DFT results

Formula	Symmetry	Case	Functional	Remark	Result	lab value
PtNi3PbSi	P3m1	-	SevenNet-l3i5 (machine-learned potential)	-	volume 15 A^3/atom	-
In3Al4P3As4	R3m	-0.8% [0001] uniaxial strain	PBEsol	-	average transverse strain 0.186 %	-
BaMg2Bi2	P-3m1	-	PET-OMat-S (machine-learned potential)	-	elastic stiffness constant C44 20.36 GPa; Poisson's ratio νH in the Hill approximation 0.256; longitudinal sound speed in the polycrystalline material 3.165 km s⁻¹; speed of sound (shear waves, polycrystal) 1.812 km s⁻¹; θD from the mean sound velocity 183.0 K	-
PbGe7	Pmm2	-	PBE	-	formation energy per atom 0.1 eV per atom	-
MnCl2	P-3m1	-	PBEsol	not the ground state	net magnetization 1.7 Bohr magnetons per atom	-
PbSnMoO6	P312	-	PBEsol	-	volume 14 A^3/atom	-
Ni2AgInBi	P3m1	-	PBE	-	calculated bandgap energy 0.0 eV	-
ordered Sn0.5Si0.5O2	P21	at the lattice parameters of GeSiO4	PBE	doubtful	hole effective mass (harmonic mean over directions) 2.889 m_e	-
CdTe	-	(001) biaxial strain, ε = -2.4%	PET-OMAD-S (machine-learned potential)	-	lowest zone-center optical phonon frequency (negative if imaginary) 146.3 cm⁻¹	-
LiYS2	R-3m	-	PET-MAD-S 1.6 (machine-learned potential)	-	elastic stiffness constant C44 22.11 GPa; Poisson's ratio νH in the Hill approximation 0.238; longitudinal sound speed in the polycrystalline material 5.348 km s⁻¹; speed of sound (shear waves, polycrystal) 3.135 km s⁻¹; θD from the mean sound velocity 378.6 K	-
FeSe	-	sheet, -0.8% biaxial strain in its plane	PBE	doubtful; without LO-TO splitting	highest optical phonon frequency at Γ 334 cm⁻¹	-
19H-SiC	P3m1	+1.5% biaxial strain in the (11-20) plane	CHGNet 0.3.0+D3(BJ) (machine-learned potential)	-	energy relative to the unstrained structure 4.313 meV atom⁻¹; average in-plane stress (σxx + σyy)/2 (tensile > 0) 4.552 GPa	-
ordered SnS0.5Se1.5	P3m1	-	HSE03	-	calculated minimum direct band gap 1.434 eV	-
B2 CoAl	-	-	MACE-MPA-0 (machine-learned potential)	-	Hill shear modulus 116.0 GPa; E_VRH 289.1 GPa; elastic stiffness constant C11 307.1 GPa; elastic stiffness constant C12 130.8 GPa; elastic stiffness constant C44 139.4 GPa; Poisson's ratio νH in the Hill approximation 0.246	Young's modulus = 300 GPa
alpha-PbO2-type MgH2	-	(001) in-plane biaxial strain of +2%, no out-of-plane cell relaxation	HSE06	-	calculated bandgap energy 4.8 eV	-
LaYO3	Cm	-	HSE06@PBE	-	calculated bandgap energy 5.3 eV	-
Ba2SrSn3O9	P-3m1	-	MACE-MPA-0 (machine-learned potential)	-	lowest zone-center optical phonon frequency (negative if imaginary) -92.25 cm⁻¹	-
WCrO6	P21	-	PBEsol	doubtful	hole effective mass (harmonic mean over directions) 1.505 m_e	-
SrAl4	I4/mmm	(100) biaxial strain, ε = -0.8%	r2SCAN	-	volume 22 A^3/atom	-
AuCr2FeO4	C2/m	-	AM05	-	net magnetization 1.1 Bohr magnetons per atom	-
WTi3Si4	Pmm2	-0.5% biaxial strain in the (001) plane	PBE	-	distance from titanium to the furthest atom in its first coordination sphere 2.996 Å; strain along the (001) plane normal 0.532 %	-
V2Ir3Cu3	P-4m2	at 15 GPa	PBEsol	-	volumetric change -5.167 %	-
Cs2SnI6	Fm-3m	-	PET-MAD-S 1.6+D3(BJ) (machine-learned potential)	-	lowest zone-center optical phonon frequency (negative if imaginary) 11.96 cm⁻¹	-
CoPtNi2Si4	Pm	-	r2SCAN	-	min. Ni–1NN distance 2.238 Å; distance from nickel to the furthest atom in its first coordination sphere 2.781 Å	-